DFT results

HSE06 ΔSCF on r2SCAN+rVV10 geometries predicts that a surface Zr atom (bonded to 6 O, and to Cl of the adsorbate; 1.6 Å below the adsorbate-free surface's top heavy atom) beside the adsorbed product of the step O-H* + O-HfCl3* → (O)2HfCl2* + HCl (earlier: HfCl4 binds at O-H and loses Cl as HCl) on hydroxyl-covered monoclinic ZrO$_{2}$($\bar{1}$11) with a bridging OH density of 4.5 × 10¹⁴ cm⁻² (surface concentration Γ = 0.75 nm⁻²) (remark: its lab check passed, but had no case like this; its calibration, in a metal, may not carry over; the product may have lower forms; less sure for a transition metal in a compound) has a Zr 3d5/2 BE (vs. E$_{vac}$ of the adsorbate-free surface, one-point calibration to experiment) of 185.83 eV.